C6H6AgLiN4 in P21/c
functional: r2SCAN+rVV10
mean Bader charge (Li): 0.91 e
mean Bader charge (Ag): 0.48 e
mean Bader charge (C): 0.62 e
mean Bader charge (N): -1.44 e
mean Bader charge (H): 0.11 e